formula; symmetry; system; functional; remark; result
BaMg4Pb2Si; P4/mmm; -; HSE12; -; theoretical band gap 0.00 eV
In4HgSeTe2; P2/m; at 4 GPa; PET-MAD-S 1.6 (machine-learned potential); without LO-TO splitting; highest zone-center phonon frequency 149 cm-1
Zn2GeSe4; I-42m; -; r2SCAN+D3(BJ)-ATM; doubtful: it includes the strain energy of another functional's geometry; formation energy -0.60 eV/atom
InTaO4; I4_1md; -; r2SCAN; -; formation energy -2.57 eV/atom
Ba4MgIn; P4/mmm; -; r2SCAN; -; "lattice constant a 4.347 Å; lattice constant c 15.63 Å; density 3.871 g/cm³; mean distance to the nearest neighbour 3.693 Å"
Sc2S2Te; Immm; +3% equibiaxial strain in (100); PBEsol; without LO-TO splitting; highest zone-center phonon frequency 291 cm-1
Mn6N; P-31m; -; PBEsol+SOC; -; density of states within about 0.2 eV of the Fermi level 1.084 states/eV per atom
MgCu2Ga; P4/mmm; -; LDA; -; volume 13.3 Å³/atom
NbW2C2N; Amm2; -; LDA; -; density of states within about 0.2 eV of the Fermi level 0.144 states/eV per atom
LaNiSi2; R-3m; constrained to the SrNiSi2 lattice; PBEsol; -; "resistivity times mean free path, ρλ (in the basal plane) 13.60 10⁻¹⁶ Ω m²; resistivity times mean free path, ρλ (along c) 18.41 10⁻¹⁶ Ω m²"
Hf2AlC MAX phase; -; -; SOGGA; -; density of states within about 0.2 eV of the Fermi level 0.287 states/eV per atom
In2Ga2S5Se; C2; -1.5% uniaxial strain along [100]; MACE-MPA-0 (machine-learned potential); -; lowest optical phonon at the zone centre (negative if imaginary) 44.77 cm⁻¹